First-principles data

When MgCN$_{2}$ (#194) is calculated with HSE06, the static dielectric constant is 8.5.
We ran r²SCAN on LiBe2GaS4 (I-4) and found that its static dielectric constant is 7.6.
When La$_{3}$O$_{4}$Br (#123) is calculated with r²SCAN, the static dielectric constant is 26.6.
We ran r²SCAN on hexagonal AgLa$_3$S$_7$Sn (P6$_3$) and found that its static dielectric constant is 16.5.
We ran r²SCAN on Na$_{6}$MgCl$_{8}$ (#225) and found that its static dielectric constant is 5.1.
When LiSnP (#186) is calculated with r2SCAN+rVV10, the static dielectric constant is 20.2.
We ran r²SCAN on NaI$_{2}$O$_{4}$F$_{3}$ (#12) and found that its static dielectric constant is 18.1.
When PbSb$_{2}$Te$_{4}$ (#166) is calculated with r2SCAN+rVV10, the static dielectric constant is 156.8.
We ran r²SCAN on AgBC$_{4}$N$_{4}$ (#215) and found that its static dielectric constant is 3.1.
We ran r²SCAN on Na$_{4}$LiMg$_{2}$AlF$_{12}$ (#146) and found that its static dielectric constant is 9.8.
We ran r²SCAN on ordered Rb$_{0.5}$Li$_{0.5}$F (#122) and found that its static dielectric constant is 7.2.
When La$_{2}$SnS$_{4}$ (#9) is calculated with r2SCAN+rVV10, the static dielectric constant is 27.3.
We ran r²SCAN on Li2SrHfF8 (I-4) and found that its static dielectric constant is 7.8.
When LiLuO2 (Pnma) is calculated with r²SCAN, the static dielectric constant is 14.0.
We ran r²SCAN on CsRb(BF4)2 (R-3m) and found that its static dielectric constant is 4.7.
When KNa$_{2}$Li(SO$_{4}$)$_{2}$ (#143) is calculated with r²SCAN, the static dielectric constant is 6.0.
We ran r2SCAN+rVV10 on Sr3As11P3 (P21) and found that its static dielectric constant is 16.1.
When BiRhS (#198) is calculated with r²SCAN, the static dielectric constant is 32.3.
We ran r2SCAN+D4 on HgNbVO$_{6}$ (#12) and found that its static dielectric constant is 17.2.
We ran r²SCAN on Cs$_{2}$HfF$_{6}$ (#225) and found that its static dielectric constant is 6.9.
When Ba(N$_{3}$)$_{2}$ (#12) is calculated with HSE06, the static dielectric constant is 7.1. Measurements on Ba(N3)2 (P21/m) find a static permittivity of 7.7.
We ran r²SCAN on RaZrO$_{3}$ (#221) and found that its static dielectric constant is 48.5.
When Cs$_{3}$BaF$_{5}$ (#187) is calculated with r²SCAN, the static dielectric constant is 10.8.
We ran r²SCAN on ScP$_{3}$O$_{9}$ (#146) and found that its static dielectric constant is 4.4.